Calculated properties

[HISS] an O vacancy with added NH near the interface of amorphous HfO2 on amorphous InGa3Zn2O8, 0.2 Å into the amorphous HfO2 from interface 1 (remark: one site in one model; the glass itself may hold the carrier; the passivant doesn't stay bonded at the defect; includes a wider rearrangement of the stack; the same calculation in HSE06 missed its lab check): transition level above valence band of amorphous InGa3Zn2O8 (+4/+3) = 2.93 eV, transition level above valence band of amorphous InGa3Zn2O8 (+3/0) = 3.26 eV
[HISS] a-Al2O3/a-InGa3Zn2O8 interface with a nearby oxygen vacancy, d = 3.2 Å from interface 1 into a-Al2O3, local coordination 4 × Al (remark: one site in one model; one charge is only metastable; a lower structure may be missing; the same calculation in HSE06 missed its lab check): transition level above valence band of amorphous InGa3Zn2O8 (+2/+1) = 4.88 eV, transition level above valence band of amorphous InGa3Zn2O8 (+2/0) = 4.71 eV